PBEsol predicts that a neutral Va_Zn center in Zn2NbMg [P4/mmm, tetragonal] (32-site supercell) has a density of states within about 0.4 eV of the Fermi level of 0.365 states/eV per atom.

LDA gives Pd4Zr3Sb4 [P1, triclinic] a density of states within about 0.4 eV of the Fermi level of 0.363 states/eV per atom.

r2SCAN+D4 gives a neutral Va_F center in HgNaRbF6 [P312, trigonal] (27-site supercell) (remark: doubtful: the average over energy may be far from the value at the Fermi level itself, and can even change the other way) a density of states within about 0.4 eV of the Fermi level of 0.509 states/eV per atom.

r2SCAN+SOC gives AlIn2N2P [Pm, monoclinic] a density of states within about 0.4 eV of the Fermi level of 0.047 states/eV per atom.

SCAN predicts that cubic Laves phase Fe2Zr has a density of states within about 0.4 eV of the Fermi level of 0.632 states/eV per atom, a spin polarisation near the Fermi level of -10.60 % and a largest spin moment on one atom of 2.366 μB. As measured, Fe2Zr (Fd-3m) has an ordered moment of 1.56 μB (MgCu2 type, for Fe).

PBEsol predicts that a neutral Al-on-Cu antisite in Rh2PtCuAl8 [C222] (48-atom cell) has a density of states within about 0.4 eV of the Fermi level of 0.424 states/eV per atom.

SOGGA gives Ga7Ag [Fm-3m, cubic] (remark: doubtful) a density of states within about 0.4 eV of the Fermi level of 0.396 states/eV per atom.

HSEsol gives W2MoO8 [Amm2, orthorhombic] a density of states within about 0.4 eV of the Fermi level of 0.149 states/eV per atom.

HSE12s gives Zn substituting for Cu in Rh2CuSi [Fm-3m] (1 in 8) a density of states within about 0.4 eV of the Fermi level of 0.224 states/eV per atom.

r2SCAN+SOC gives NiPt4La [P-31m, trigonal] a density of states within about 0.4 eV of the Fermi level of 0.714 states/eV per atom.

optPBE-vdW gives molybdenum mononitride [P6_3/mmc, hexagonal] a density of states within about 0.4 eV of the Fermi level of 0.465 states/eV per atom.

OFR2 gives Ni substituting for Fe in LaFeSn3 [I4mm] (1 in 5) a density of states within about 0.4 eV of the Fermi level of 0.559 states/eV per atom.

GAM gives a Nb_Zr center in Zr6C2N [P-31m, trigonal] (1 of 18 replaced) (remark: doubtful: the cells may differ in a second way, such as a distortion that only some of them made, so their differences needn't come from the stated change) a density of states within about 0.4 eV of the Fermi level of 0.756 states/eV per atom.

HSE06 predicts that the (001) titanium arsenide surface [P2_13, cubic] (5.0 Å thin film) has a density of states within about 0.4 eV of the Fermi level of 0.461 states/eV per atom.

r2SCAN gives GaCuAgTi [F-43m, cubic] a density of states within about 0.4 eV of the Fermi level of 0.498 states/eV per atom.

rev-vdW-DF2 predicts that a Cu_Ru center (site 1 of 4) in Ir3Ru7 [P-6m2, hexagonal] (doped with 4.76% copper) has a density of states within about 0.4 eV of the Fermi level of 0.896 states/eV per atom.

PBEsol gives a neutral Va_Zr center in SnZnAgZr [Pmmm, orthorhombic] (32-site supercell) a density of states within about 0.4 eV of the Fermi level of 0.438 states/eV per atom.

HSE06 gives a neutral N_i center in Ti8N4O [P-4m2, tetragonal] (26-site supercell) a density of states within about 0.4 eV of the Fermi level of 0.403 states/eV per atom.

r2SCAN+SOC predicts that Zn4Ag4TaSc7 [C2/m, monoclinic] (distant pair) has a density of states within about 0.4 eV of the Fermi level of 0.800 states/eV per atom.

PBEsol predicts that a Mn_Pd center in Pd2Nb [Immm, orthorhombic] (doped with 10% manganese) has a density of states within about 0.4 eV of the Fermi level of 0.707 states/eV per atom, a spin polarisation near the Fermi level of -11.55 %, a net spin moment of the cell of 3.314 μB and a largest spin moment on one atom of 3.260 μB.

r2SCAN+rVV10 gives a neutral Cr_Zr center (site 3 of 3) in CrZr6N7 [R-3m, rhombohedral] (42-site supercell) a density of states within about 0.4 eV of the Fermi level of 0.308 states/eV per atom, a spin polarisation near the Fermi level of 0.04 % and a largest spin moment on one atom of 2.498 μB.

LDA gives a neutral Va_In center in InY4Se3 [I4/mmm, tetragonal] (32-site supercell) a density of states within about 0.4 eV of the Fermi level of 0.406 states/eV per atom.

MS-B86bl gives an In_Nb center in Co2Nb [Fd-3m, cubic] (1 of 8 replaced) a density of states within about 0.4 eV of the Fermi level of 1.077 states/eV per atom, a spin polarisation near the Fermi level of 0.57 %, a net spin moment of the cell of 20.56 μB and a largest spin moment on one atom of 1.236 μB.

PBEsol predicts that MnLaNP [P4/nmm, tetragonal] has a density of states within about 0.4 eV of the Fermi level of 0.445 states/eV per atom, a spin polarisation near the Fermi level of -14.08 % and a largest spin moment on one atom of 1.414 μB.

HSE06 predicts that Mg8Pd2Sn3 [Cmmm] has a density of states within about 0.4 eV of the Fermi level of 0.270 states/eV per atom.

vdW-DF2 predicts that a Ga_Sn center (6-fold site) in Sn6V6Y [P6/mmm, hexagonal] (1 of 18 replaced) has a density of states within about 0.4 eV of the Fermi level of 0.688 states/eV per atom.

PBEsol predicts that GaY4LaSe4 [Cm, monoclinic] has a density of states within about 0.4 eV of the Fermi level of 0.381 states/eV per atom and an energy of mixing from La5GaSe4 and Y5GaSe4 in the I4/m structure of 13.66 meV/atom.

r2SCAN+D3(BJ)-ATM+SOC gives GaIr3La2 [R-3m, rhombohedral] a density of states within about 0.4 eV of the Fermi level of 0.546 states/eV per atom.

MS0 gives a Cu_Ag center (site 2 of 3) in Ag5Pt [P-6m2, hexagonal] (1 of 20 replaced) (remark: doubtful) a density of states within about 0.4 eV of the Fermi level of 0.352 states/eV per atom.

MS-PBEl predicts that a neutral vanadium-on-Mo antisite (site 1 of 4) in Mo5V3N8 [P2/m, monoclinic] (32-site supercell) has a density of states within about 0.4 eV of the Fermi level of 0.326 states/eV per atom.

r2SCAN+SOC predicts that Sn4Sr3Sb [I4/mcm, tetragonal] has a density of states within about 0.4 eV of the Fermi level of 0.451 states/eV per atom.

r2SCAN gives GaHg2Cu5 [Fmmm, orthorhombic] a density of states within about 0.4 eV of the Fermi level of 0.232 states/eV per atom.